rhombohedral LaHCl2 (No. 160), nanosheet, 3-layer by HSE06+D3 -> cleavage energy 0.2 J/m²